DFT results

With transition-state theory on optB88-vdW//r2SCAN+rVV10, we obtain for the reaction Ru(PhEt)(Et-chd) → Ru(PhEt)* + Et-chd (Ru(PhEt)(Et-chd) = (1-ethyl-1,4-cyclohexadiene)(ethylbenzene)ruthenium) on bare amorphous HfO<sub>2</sub> surface (in-plane cell area 1.19 nm², pressure of the gas 10 Pa) (remark: r2SCAN+rVV10 missed its lab check on sticking probabilities; a lower path may exist; crowded by its periodic images; one patch of a glass that a learned potential made) an E<sub>a</sub>(from adsorbed state, 250 °C) in the Arrhenius rate law of 1.45 eV, a log10 of the first-order rate constant for reaction of the adsorbed species, in s⁻¹, at 250 °C of 1.2, a log10 of the reverse rate constant in s⁻¹ at 250 °C of 0.6 and a log10 of the reaction probability at 250 °C of -1.9.
With transition-state theory on optB88-vdW//r2SCAN+rVV10, we obtain for the reaction Ru(EtCp)2 → C14H17Ru* + H* (by C-H scission; Ru(EtCp)2 = bis(ethylcyclopentadienyl)ruthenium) at a full inhibitor layer of 1,3-diisopropylimidazol-2-ylidene (bound by IiPr → IiPr*; 1.3 per nm²) on clean Cu(111) surface (in-plane cell area 1.48 nm², pressure of the gas 10 Pa) (remark: not checked against measurements; with estimated vibrations) an E<sub>a</sub>(from adsorbed state, 250 °C) in the Arrhenius rate law of 2.18 eV, a log10 of the first-order rate constant for reaction of the adsorbed species, in s⁻¹, at 250 °C of -7.2, a log10 of the reverse rate constant in s⁻¹ at 250 °C of 7.2 and a log10 of the reaction probability at 250 °C of -17.0.
With transition-state theory on rev-vdW-DF2//r2SCAN+rVV10, we obtain for the reaction Ru(C6H6)(chd·H)* + H2 → Ru(chd·H)(H2)* + C6H6 (with the co-reactant's H-H bond parted) on amorphous Al<sub>2</sub>O<sub>3</sub> (7.2 OH per nm²) after chemisorption of Ru(C<sub>6</sub>H<sub>6</sub>)(chd) as O-Ru(C<sub>6</sub>H<sub>6</sub>)(chd·H)* at O-H* sites, with no ligand released (in-plane cell area 1.11 nm², pressure of the gas 10 Pa) (remark: not checked against measurements; a higher saddle may lie on the way; a lower path may exist; one patch of a glass that a learned potential made; the slab has a lower form; with estimated vibrations) an E<sub>a</sub>(from adsorbed state, 250 °C) in the Arrhenius rate law of 1.01 eV, a log10 of the first-order rate constant for reaction of the adsorbed species, in s⁻¹, at 250 °C of 2.3 and a log10 of the reaction probability at 250 °C of -10.6.
Calculations on the reaction CoCp(CO)2 → C7H4CoO2* + H* (by C-H scission; CoCp(CO)2 = dicarbonyl(cyclopentadienyl)cobalt) on bare Mo(110) (1.12 nm² cell, gas at 10 Pa) with transition-state theory on optB88-vdW//r2SCAN+rVV10 (remark: r2SCAN+rVV10 missed its lab check on sticking probabilities; a structure isn't fully relaxed; the adsorbed molecule has a nearly broken bond; with estimated vibrations) yield an E<sub>a</sub>(from adsorbed state, 250 °C) in the Arrhenius rate law of 0.73 eV and a log10 of the first-order rate constant for reaction of the adsorbed species, in s⁻¹, at 250 °C of 6.3.
Calculations on the reaction C5H7N2* + H2 → IMe + H* at a full inhibitor layer of 1,3-dimethylimidazol-2-ylidene (bound by IMe → C5H7N2* + ½ H2; 3.4 per nm²) on clean W(110) surface (in-plane cell area 1.48 nm², pressure of the gas 10 Pa) with transition-state theory on rev-vdW-DF2//r2SCAN+rVV10 (remark: r2SCAN+rVV10 missed its lab check on layers' densities and losses; the saddle may be that of another motion) yield an E<sub>a</sub>(from adsorbed state, 250 °C) in the Arrhenius rate law of 0.40 eV, a log10 of the first-order rate constant for reaction of the adsorbed species, in s⁻¹, at 250 °C of 6.3, a log10 of the reverse rate constant in s⁻¹ at 250 °C of 8.1 and a log10 of the reaction probability at 250 °C of -11.5.
With transition-state theory on rev-vdW-DF2//r2SCAN+rVV10, we obtain for the reaction Ru(EtCp)2 → C14H17Ru* + H* (by C-H scission, on the surface's metal atoms; Ru(EtCp)2 = bis(ethylcyclopentadienyl)ruthenium) at a full inhibitor layer of 1-octanethiol (bound by OctSH → C8H17S* + ½ H2; 5.6 per nm²), less one molecule per cell, on bare TiN(100) (1.78 nm² cell, gas at 10 Pa) (remark: not checked against measurements; from a constrained structure, not a true saddle; the reference layer relaxed to a lower form; with estimated vibrations) an E<sub>a</sub>(from adsorbed state, 250 °C) in the Arrhenius rate law of 3.11 eV, a log10 of the first-order rate constant for reaction of the adsorbed species, in s⁻¹, at 250 °C of -16.5 and a log10 of the reaction probability at 250 °C of -30.8.
With transition-state theory on r2SCAN+rVV10, we obtain for the reaction Ru(PhEt)* + H2 → Ru(H2)* + PhEt on amorphous MoO3 with 4.1 OH per nm² (a model of molybdenum's native oxide), carrying the product of Ru(PhEt)(Et-chd) → Ru(PhEt)* + Et-chd (1.46 nm² cell, gas at 10 Pa) (remark: not checked against measurements; a lower path may exist; a structure isn't fully relaxed; from a constrained structure, not a true saddle; includes a rearrangement of the surface; its electronic state is in doubt; one patch of a glass that a learned potential made; the precursor's own reaction is doubtful; with estimated vibrations) an E<sub>a</sub>(from adsorbed state, 250 °C) in the Arrhenius rate law of 0.89 eV, a log10(A / s⁻¹) for the reaction from the adsorbed state at 250 °C of 14.5 and a log10 of the first-order rate constant for reaction of the adsorbed species, in s⁻¹, at 250 °C of 6.0.
With transition-state theory on HSE06-D3(BJ)//r2SCAN+rVV10, we obtain for the reaction O-H* + MoCl5 → O-MoCl4* + HCl at a full inhibitor layer of (dimethylamino)trimethylsilane (bound by SiMe3(NMe2) + H* → SiC3H9* + C2H7N; 2.3 per nm²) on hydroxylated rutile SnO2(110), with 4.7 terminal OH and 4.7 bridging OH per nm² (1.29 nm² cell, gas at 10 Pa) (remark: not checked against measurements; a higher saddle may lie on the way; from a constrained structure, not a true saddle; sensitive to the slab's thickness; with estimated vibrations) an E<sub>a</sub>(from adsorbed state, 400 °C) in the Arrhenius rate law of 1.76 eV, a log10 of the first-order rate constant for reaction of the adsorbed species, in s⁻¹, at 400 °C of -1.0 and a log10 of the reaction probability at 400 °C of -14.8.
Calculations on the reaction C5H4N* + H2O → pyridine + OH* at a full inhibitor layer of pyridine (bound by pyridine → C5H4N* + ½ H2; 4.2 per nm²) on clean Pt(111) surface (in-plane cell area 1.67 nm², pressure of the gas 10 Pa) with transition-state theory on r2SCAN+rVV10 (remark: this method missed its lab check on layers' densities and losses) yield an E<sub>a</sub>(from adsorbed state, 250 °C) in the Arrhenius rate law of 1.49 eV, a log10(A / s⁻¹) for the reaction from the adsorbed state at 250 °C of 10.9, a log10 of the first-order rate constant for reaction of the adsorbed species, in s⁻¹, at 250 °C of -3.4, a log10 of the reverse rate constant in s⁻¹ at 250 °C of 9.3, an Arrhenius-form activation energy for release of the gaseous product from the surface at 250 °C of 0.63 eV and a base-10 logarithm of the Arrhenius A factor for release of the gaseous product from the surface, in s⁻¹, at 250 °C of 17.6.
With transition-state theory on ωB97M-V//r2SCAN+rVV10, we obtain for the reaction O-H* + HfCl4 → O-HfCl3* + HCl at a full inhibitor layer of (tert-butyl)(dimethylamino)dimethylsilane (bound by SiMe2(tBu)(NMe2) + H* → SiC6H15* + C2H7N; 2.1 per nm²) on non-crystalline SiO<sub>2</sub> with 4.1 surface OH groups per square nanometer (in-plane cell area 1.45 nm², pressure of the gas 10 Pa) (remark: not checked against measurements; one patch of a glass that a learned potential made; the slab has a lower form; with estimated vibrations) an E<sub>a</sub>(from adsorbed state, 250 °C) in the Arrhenius rate law of 0.92 eV, a log10 of the first-order rate constant for reaction of the adsorbed species, in s⁻¹, at 250 °C of 4.2, a log10 of the reverse rate constant in s⁻¹ at 250 °C of 10.4 and a log10 of the reaction probability at 250 °C of -4.2.
With transition-state theory on optB88-vdW//r2SCAN+rVV10, we obtain for the reaction C2H3O2* + H2O → AcOH + OH* at a full inhibitor layer of acetic acid (bound by AcOH → C2H3O2* + H*; 3.2 per nm²) on bare C54 TiSi<sub>2</sub>(001) surface (in-plane cell area 1.57 nm², pressure of the gas 10 Pa) (remark: r2SCAN+rVV10 missed its lab check on layers' densities and losses; includes a rearrangement of the surface; the slab has a lower form) an E<sub>a</sub>(from adsorbed state, 250 °C) in the Arrhenius rate law of 0.57 eV and a log10 of the first-order rate constant for reaction of the adsorbed species, in s⁻¹, at 250 °C of 7.0.
Calculations on the reaction Ru(tmm)(CO)3 → Ru(tmm)(CO)2* + CO* (Ru(tmm)(CO)3 = tricarbonyl(trimethylenemethane)ruthenium) at a full inhibitor layer of 1,2-ethanedithiol (bound by ethanedithiol → C2H5S2* + ½ H2; 3.2 per nm²), less one molecule per cell, on bare Ru(0001) (1.57 nm² cell, gas at 10 Pa) with transition-state theory on rev-vdW-DF2//r2SCAN+rVV10 (remark: not checked against measurements; an unconfirmed saddle; other bonds change too; with estimated vibrations) yield an E<sub>a</sub>(from adsorbed state, 250 °C) in the Arrhenius rate law of 1.33 eV, a log10 of the first-order rate constant for reaction of the adsorbed species, in s⁻¹, at 250 °C of 0.3, a log10 of the reverse rate constant in s⁻¹ at 250 °C of 4.9 and a lg(r<sub>f</sub> / s⁻¹) per site, reverse reaction excluded, T = 250 °C of 0.3.